First-principles data

formula	system	method	remark	result
amorphous In-Ga oxide (In:Ga = 2:1)	O atom (bonded to 3 In and 1 Ga; 3.22 Å from the defect) at an O vacancy (charge +2; the missing O was bonded to 1 In and 2 Ga; nearest metals Ga at 2.1 Å, In at 2.4 Å, Ga at 2.6 Å, In at 3.3 Å and In at 3.3 Å)	r2SCAN meta-GGA	such values missed their lab check; a learned potential made the glass	¹⁷O quadrupolar coupling constant C_Q -2.08 MHz; η (EFG) 0.66
a-InGaZnO$_{4}$	O atom (bonded to 1 In, 1 Ga and 1 Zn at 1.82 to 2.06 Å), non-defective cell, melt-quench realization 1	LAK on r2SCAN geometries	such values missed their lab check; a learned potential made the glass	¹⁷O quadrupolar coupling constant C_Q -4.22 MHz
indium zinc oxide (amorphous, 1 In per 1 Zn)	O atom (bonded to 2 In and 3 Zn; 3.38 Å from the defect) at an O vacancy (charge 0; the missing O was bonded to 2 In and 1 Zn; nearest metals Zn at 1.7 Å, In at 1.7 Å, In at 2.1 Å, In at 3.2 Å and In at 3.4 Å)	LAK on r2SCAN geometries	such values missed their lab check; a learned potential made the glass; the sign means little, as η is near 1	¹⁷O quadrupolar coupling constant C_Q -1.72 MHz
amorphous InGaZnO_x (In/Ga/Zn molar ratio 1/2/1)	O atom (bonded to 1 In and 2 Ga; 3.79 Å from the defect) at an O vacancy (charge 0; the missing O was bonded to 2 Ga and 1 Zn; nearest metals Zn at 1.6 Å, Ga at 1.6 Å, Ga at 1.6 Å, Ga at 3.1 Å and Ga at 3.3 Å)	HSE06 on r2SCAN geometries	such values missed their lab check; a learned potential made the glass	¹⁷O quadrupolar coupling constant C_Q 6.65 MHz
amorphous In-Ga-Zn oxide (In:Ga:Zn = 3:1:2)	O atom (bonded to 3 In and 1 Zn; 3.22 Å from the defect) at an O vacancy (charge 0; the missing O was bonded to 2 In and 1 Ga; nearest metals In at 1.5 Å, In at 1.6 Å, Ga at 2.9 Å, Ga at 3.1 Å and In at 3.4 Å)	LAK on r2SCAN geometries	such values missed their lab check; a learned potential made the glass; it may ionize in a larger cell; includes a lasting rearrangement of the glass	¹⁷O quadrupolar coupling constant C_Q -1.76 MHz
amorphous In-Ga oxide (In:Ga = 1:1)	O atom (bonded to 1 In and 2 Ga at 1.81 to 2.15 Å), defect-free, quenched sample 4	r2SCAN with semicore states	such values missed their lab check; a learned potential made the glass	¹⁷O quadrupolar coupling constant C_Q 3.93 MHz
amorphous InGaZnO_x (In/Ga/Zn molar ratio 4/2/3)	O atom (bonded to 3 In at 2.05 to 2.11 Å), non-defective cell, melt-quench realization 2	LAK on r2SCAN geometries	such values missed their lab check; a learned potential made the glass	¹⁷O quadrupolar coupling constant C_Q 5.37 MHz
amorphous InGaZnO_x (In/Ga/Zn molar ratio 4/1/1)	O atom (bonded to 3 In; to 3 In and 1 Ga without the defect; 2.72 Å from the defect) at an O vacancy holding one H (charge +1; as H on metal; the missing O was bonded to 1 In and 2 Ga; nearest metals Ga at 1.8 Å, In at 2.3 Å, Ga at 2.7 Å, In at 3.6 Å and In at 3.6 Å)	r2SCAN meta-GGA	such values missed their lab check; a learned potential made the glass; the sign means little, as η is near 1	¹⁷O quadrupolar coupling constant C_Q 3.20 MHz; η (EFG) 0.92
indium zinc oxide (amorphous, 1 In per 2 Zn)	O atom (bonded to 2 In and 2 Zn at 1.97 to 2.20 Å) (the lower in coupling of 2 such), non-defective cell, melt-quench realization 1	HSE06 on r2SCAN geometries	such values missed their lab check; a learned potential made the glass	¹⁷O quadrupolar coupling constant C_Q 1.41 MHz
indium gallium oxide (amorphous, 3 In per 1 Ga)	O atom (bonded to 2 In and 1 Ga; 3.28 Å from the defect) at an O vacancy (charge 0; the missing O was bonded to 4 In; nearest metals In at 1.8 Å, In at 2.2 Å, In at 2.3 Å, In at 2.4 Å and Ga at 3.6 Å)	LAK on r2SCAN geometries	such values missed their lab check; a learned potential made the glass	¹⁷O quadrupolar coupling constant C_Q 4.28 MHz
amorphous InGaZnO_x (In/Ga/Zn molar ratio 1/1/2)	O atom (bonded to 2 In and 1 Zn; 3.59 Å from the defect) at interstitial H (charge +1; as a hydroxyl; nearest metals Zn at 2.3 Å, In at 2.6 Å, In at 2.8 Å, Ga at 2.8 Å and Zn at 3.3 Å)	HSE06 on r2SCAN geometries	such values missed their lab check; a learned potential made the glass	¹⁷O quadrupolar coupling constant C_Q 6.06 MHz
amorphous InGaZnO_x (In/Ga/Zn molar ratio 1/4/1)	O atom (bonded to 1 In and 2 Ga; 3.50 Å from the defect) at interstitial H (charge +1; as a hydroxyl; nearest metals Ga at 2.5 Å, Ga at 2.5 Å, Ga at 2.7 Å, Ga at 2.7 Å and Ga at 2.8 Å)	HSE06 on r2SCAN geometries	such values missed their lab check; a learned potential made the glass	¹⁷O quadrupolar coupling constant C_Q 5.08 MHz
amorphous InGaZnO_x (In/Ga/Zn molar ratio 3/2/1)	O atom (bonded to 3 In and 1 Zn; 3.30 Å from the defect) at an O vacancy (charge 0; the missing O was bonded to 2 In and 2 Ga; nearest metals In at 1.9 Å, Ga at 2.2 Å, In at 2.3 Å, Ga at 2.4 Å and In at 2.9 Å)	HSE06 on r2SCAN geometries	such values missed their lab check; a learned potential made the glass	¹⁷O quadrupolar coupling constant C_Q -2.72 MHz
amorphous InGaZnO_x (In/Ga/Zn molar ratio 2/1/1)	O atom (bonded to 2 In, 1 Ga and 1 Zn; 2.71 Å from the defect) at an O vacancy holding one H (charge +1; as H on metal; the missing O was bonded to 1 In, 1 Ga and 1 Zn; nearest metals Ga at 1.7 Å, Zn at 2.1 Å, In at 2.1 Å, In at 3.6 Å and In at 3.8 Å)	r2SCAN meta-GGA	such values missed their lab check; a learned potential made the glass	¹⁷O quadrupolar coupling constant C_Q -1.66 MHz; η (EFG) 0.69
amorphous InGaZnO_x (In/Ga/Zn molar ratio 10/1/1)	O atom (bonded to 3 In and 1 Zn at 1.95 to 2.26 Å), non-defective cell, melt-quench realization 2	LAK on r2SCAN geometries	such values missed their lab check; a learned potential made the glass	¹⁷O quadrupolar coupling constant C_Q -1.69 MHz
amorphous InGaZnO_x (In/Ga/Zn molar ratio 2/1/2)	O atom (bonded to 2 In, 1 Ga and 1 Zn at 1.86 to 2.35 Å), non-defective cell, melt-quench realization 4	HSE06 on r2SCAN geometries	such values missed their lab check; a learned potential made the glass	¹⁷O quadrupolar coupling constant C_Q -1.84 MHz
amorphous InGaZnO_x (In/Ga/Zn molar ratio 1/3/6)	O atom (neighbours Ga at 1.84 Å (which has 3 O), Ga at 1.87 Å (4 O), Zn at 1.97 Å (5 O); 2.88 Å from the defect) at an O vacancy holding two H (charge 0; as two H on metals; the missing O was bonded to 1 In, 1 Ga and 1 Zn; nearest metals Ga at 2.2 Å, Zn at 2.2 Å, In at 2.3 Å, Zn at 3.3 Å and Zn at 3.5 Å)	LAK on r2SCAN geometries	such values missed their lab check; a learned potential made the glass	¹⁷O quadrupolar coupling constant C_Q 4.14 MHz; η (EFG) 0.57
amorphous InGaZnO_x (In/Ga/Zn molar ratio 5/1/6)	O atom (bonded to 1 In and 3 Zn; 3.18 Å from the defect) at an O vacancy holding one H (charge -1; as H on metal; the missing O was bonded to 3 In; nearest metals In at 1.9 Å, In at 2.2 Å, In at 2.4 Å, In at 2.5 Å and Ga at 3.6 Å)	LAK on r2SCAN geometries	such values missed their lab check; a learned potential made the glass; it may ionize in a larger cell; metals trap two of the electrons, and in HSE06 such forms are almost never as stable as charge +1; includes a lasting rearrangement of the glass	¹⁷O quadrupolar coupling constant C_Q -1.15 MHz
amorphous InGaZnO_x (In/Ga/Zn molar ratio 1/1/4)	O atom (bonded to 1 In and 3 Zn; 3.39 Å from the defect) at an O vacancy holding one H (charge -1; as H on metal; the missing O was bonded to 1 Ga and 2 Zn; nearest metals Zn at 1.6 Å, Zn at 1.7 Å, Zn at 2.1 Å, Zn at 2.2 Å and Zn at 3.3 Å)	LAK on r2SCAN geometries	such values missed their lab check; a learned potential made the glass; it may ionize in a larger cell; metals trap two of the electrons, and in HSE06 such forms are almost never as stable as charge +1; includes a lasting rearrangement of the glass	¹⁷O quadrupolar coupling constant C_Q -3.03 MHz
indium gallium oxide (amorphous, 1 In per 5 Ga)	O atom (bonded to 1 In and 2 Ga at 1.81 to 2.20 Å), non-defective cell, melt-quench realization 1	r2SCAN with semicore states	such values missed their lab check; a learned potential made the glass	¹⁷O quadrupolar coupling constant C_Q -4.48 MHz
a-In$_{2}$O$_{3}$	O atom (bonded to 4 In; 3.70 Å from the defect) at an O vacancy (charge 0; the missing O was bonded to 4 In; nearest metals In at 2.0 Å, In at 2.0 Å, In at 2.4 Å, In at 2.7 Å and In at 4.0 Å)	HSE06 on r2SCAN geometries	such values missed their lab check; a learned potential made the glass; it may ionize in a larger cell	¹⁷O quadrupolar coupling constant C_Q -1.87 MHz
amorphous In-Ga-Zn oxide (In:Ga:Zn = 5:1:3)	O atom (bonded to 2 In and 1 Ga at 1.87 to 2.23 Å), defect-free, quenched sample 1	HSE06 on r2SCAN geometries	such values missed their lab check; a learned potential made the glass	¹⁷O quadrupolar coupling constant C_Q 3.83 MHz
amorphous InGaZnO_x (In/Ga/Zn molar ratio 3/1/1)	O atom (neighbours Ga at 1.84 Å (which has 3 O), Ga at 2.02 Å (5 O), In at 2.05 Å (5 O); 2.91 Å from the defect) at an O vacancy holding one H (charge -1; as H on metal; the missing O was bonded to 2 In and 1 Ga; nearest metals Ga at 1.9 Å, In at 2.2 Å, In at 2.5 Å, In at 3.5 Å and In at 3.7 Å)	r2SCAN meta-GGA	such values missed their lab check; a learned potential made the glass; it may ionize in a larger cell; metals trap two of the electrons, and in HSE06 such forms are almost never as stable as charge +1	¹⁷O quadrupolar coupling constant C_Q 4.90 MHz; η (EFG) 0.32
a-Ga$_{2}$O$_{3}$	O atom (bonded to 3 Ga; 2.89 Å from the defect) at interstitial H (charge -1; as H on metal; nearest metals Ga at 1.7 Å, Ga at 1.8 Å, Ga at 2.6 Å, Ga at 3.2 Å and Ga at 3.4 Å)	r2SCAN meta-GGA	such values missed their lab check; a learned potential made the glass; usually not the lowest form at this charge	¹⁷O quadrupolar coupling constant C_Q 5.31 MHz; η (EFG) 0.35